Simulation summary

According to PBEsol, CsKAgSb (110) in Ama2 (10.2 Å thick layer) has an IP of 2.2 eV.
At the revTPSS level, the (100) surface of PbSnO3 in C2/m (18.8 Å film) shows an IP of 6.4 eV.
At the SCAN level, GeSi₅ (100) in Pmn2₁ (H-passivated thin film, t = 7.7 Å) shows an IP of 4.9 eV.
At the r2SCAN level, CaMgSb (100) in I4/mmm (8.8 Å thick layer) shows an IP of 3.7 eV.